Computed values

Cu2CdGeSe2S2 in Fmm2, (010) surface, ending in half a plane of Cu over Se by r²SCAN -> surface formation energy 0.59 J m⁻²